1. zinc-blende GaSb in F-43m, interstitial H, charge +1, C3v symmetry, atom: the defect's H, with 1 Sb and 1 Ga as neighbours: DFT (r2SCAN) on-site force constant (stiffest axis, with all other atoms held) 11.7 eV/Å², on-site force constant (middle axis, with all other atoms held) 0.40 eV/Å², on-site force constant (softest axis, with all other atoms held) 0.39 eV/Å², harmonic zero-point energy with H less that with D 44 meV
2. polar orthorhombic hafnium(IV) oxide in Pca21, No. 29, O-site vacancy neighboring a H interstitial (V_O–H_i), charge -3, at a 3-fold site of O, C1 symmetry, atom: the defect's H, with 3 Hf and 2 O as neighbours: DFT (r2SCAN) (remark: the structure may be metastable in r2SCAN) on-site force constant (stiffest axis, with all other atoms held) 12.8 eV/Å², on-site force constant (middle axis, with all other atoms held) 5.11 eV/Å², on-site force constant (softest axis, with all other atoms held) 2.47 eV/Å², harmonic zero-point energy with H less that with D 69 meV
3. HfZrO4 (hafnium zirconate) in Pc, No. 7, N substituting for O neighboring Si substituting for Hf (NO–SiHf), polar orthorhombic phase, Hf and Zr in alternate (001) planes, charge -1, at a 4-fold site of O, C1 symmetry, atom: the defect's Si, with 3 O, 1 N and 1 Zr as neighbours: DFT (r2SCAN) on-site force constant (stiffest axis, with all other atoms held) 50.9 eV/Å², on-site force constant (middle axis, with all other atoms held) 41.1 eV/Å², on-site force constant (softest axis, with all other atoms held) 23.9 eV/Å²
4. theta-Al2O3 in C2/m, N on O's site next to a vacancy of Al, charge +4, at a 3-fold site of O, Cs symmetry, atom: the defect's N, with 3 O as neighbours: DFT (r2SCAN) (remark: the structure may be metastable in r2SCAN) on-site force constant (stiffest axis, with all other atoms held) 77.5 eV/Å², on-site force constant (middle axis, with all other atoms held) 76.9 eV/Å², on-site force constant (softest axis, with all other atoms held) 22.7 eV/Å²
5. wurtzite GaN in P63mc, Mn on Ga's site next to Si on Ga's site, charge +1, Cs symmetry, atom: the defect's Si, with 4 N as neighbours: DFT (r2SCAN) on-site force constant (stiffest axis, with all other atoms held) 31.0 eV/Å², on-site force constant (middle axis, with all other atoms held) 30.2 eV/Å², on-site force constant (softest axis, with all other atoms held) 29.0 eV/Å²
6. alpha-quartz germanium(IV) oxide in P3121, No. 152, Hf substituting for Ge neighboring P substituting for Ge (HfGe–PGe), charge +1, C1 symmetry, atom: the defect's P, with 4 O as neighbours: DFT (r2SCAN) on-site force constant (stiffest axis, with all other atoms held) 69.3 eV/Å², on-site force constant (middle axis, with all other atoms held) 59.8 eV/Å², on-site force constant (softest axis, with all other atoms held) 59.0 eV/Å²
7. 4H-SiC in P63mc, Ga on Si's site next to Mg on Si's site, 4H polytype, charge -1, Cs symmetry, atom: the defect's Mg, with 4 C as neighbours: DFT (r2SCAN) (remark: the ground state's spin is unsure) on-site force constant (stiffest axis, with all other atoms held) 13.4 eV/Å², on-site force constant (middle axis, with all other atoms held) 10.6 eV/Å², on-site force constant (softest axis, with all other atoms held) 9.63 eV/Å²
8. bixbyite yttrium sesquioxide, F substituting for O neighboring Si substituting for Y (FO–SiY), charge +2, C1 symmetry, atom: the defect's Si, with 4 O as neighbours: DFT (r2SCAN) on-site force constant (stiffest axis, with all other atoms held) 37.1 eV/Å², on-site force constant (middle axis, with all other atoms held) 35.7 eV/Å², on-site force constant (softest axis, with all other atoms held) 31.7 eV/Å²
9. cubic diamond (carbon), substitutional Mg neighboring a H interstitial (Mg_C–H_i), charge -1, Cs symmetry, atom: the defect's H, with 1 C and 1 Mg as neighbours: DFT (r2SCAN) (remark: may depend on the cell's size and k-points) on-site force constant (stiffest axis, with all other atoms held) 53.5 eV/Å², on-site force constant (middle axis, with all other atoms held) 3.33 eV/Å², on-site force constant (softest axis, with all other atoms held) 3.03 eV/Å², harmonic zero-point energy with H less that with D 98 meV
10. hexagonal boron nitride, C substituting for B neighboring a N-on-B antisite defect (CB–NB), at the measured lattice, charge -1, C1 symmetry, atom: the defect's C, with 3 N as neighbours: DFT (r2SCAN) (remark: the structure may be metastable in r2SCAN) on-site force constant (stiffest axis, with all other atoms held) 73.7 eV/Å², on-site force constant (middle axis, with all other atoms held) 48.1 eV/Å², on-site force constant (softest axis, with all other atoms held) 17.9 eV/Å²
11. 2H-tungsten(IV) selenide, Cl substituting for Se neighboring O substituting for Se (ClSe–OSe), 2H polytype, at the measured lattice, charge 0, Cs symmetry, atom: the defect's O, with 3 W as neighbours: DFT (r2SCAN) on-site force constant (stiffest axis, with all other atoms held) 14.7 eV/Å², on-site force constant (middle axis, with all other atoms held) 14.3 eV/Å², on-site force constant (softest axis, with all other atoms held) 13.5 eV/Å²
12. diamond-cubic germanium in Fd-3m, No. 227, substitutional Al neighboring substitutional N (AlGe–NGe), at the measured lattice, charge -2, Cs symmetry, atom: the defect's N, with 1 Al and 2 Ge as neighbours: DFT (r2SCAN) (remark: the cell may be too small) on-site force constant (stiffest axis, with all other atoms held) 18.6 eV/Å², on-site force constant (middle axis, with all other atoms held) 16.7 eV/Å², on-site force constant (softest axis, with all other atoms held) 2.48 eV/Å²
13. CuAu-type InGaAs2, Si substituting for In (SiIn), In and Ga in alternate (001) planes (the real alloy is mostly random), charge +1, D2d symmetry, atom: the defect's Si, with 4 As as neighbours: DFT (r2SCAN) on-site force constant (stiffest axis, with all other atoms held) 11.2 eV/Å², on-site force constant (middle axis, with all other atoms held) 10.8 eV/Å², on-site force constant (softest axis, with all other atoms held) 10.8 eV/Å²
14. bixbyite diindium trioxide in Ia-3, No. 206, S substituting for O (SO), charge +2, C1 symmetry, atom: the defect's S, with 1 O and 3 In as neighbours: DFT (r2SCAN) on-site force constant (stiffest axis, with all other atoms held) 23.5 eV/Å², on-site force constant (middle axis, with all other atoms held) 17.0 eV/Å², on-site force constant (softest axis, with all other atoms held) 7.14 eV/Å²
15. molybdenite (moly disulfide) in P63/mmc, No. 194, Ta substituting for Mo neighboring a H interstitial (Ta_Mo–H_i), 2H polytype, at the measured lattice, charge 0, C2v symmetry, atom: the defect's H, with 2 Mo and 1 Ta as neighbours: DFT (r2SCAN) on-site force constant (stiffest axis, with all other atoms held) 9.01 eV/Å², on-site force constant (middle axis, with all other atoms held) 8.64 eV/Å², on-site force constant (softest axis, with all other atoms held) 1.85 eV/Å², harmonic zero-point energy with H less that with D 69 meV